Crystal	Symmetry	Method	Bulk modulus B_0 [GPa]
Sc2FeRu3	R-3m	r²SCAN	178
Sr2InTaO6	Fm-3m, #225	r²SCAN	166
Sc4BiSbN	Cmcm, #63	r²SCAN	86
Hf3MnCo2	P4/mmm, #123	r²SCAN	158
Cs2ThCl6	P-3m1, #164	r2SCAN+rVV10	18
HfZr2Al4C6	R-3m, #166	r²SCAN	201
RbAu(SO4)2	P-1	r²SCAN	23
In2Se	Cmcm	r2SCAN+rVV10	42
Sr3GeN3	R-3	r²SCAN	70
NiCr3(PO4)4	Pm, #6	r2SCAN+U	84
CsEuZnSe3	Cmcm	r2SCAN+rVV10	25
SrLaAgGe	F-43m	r²SCAN	50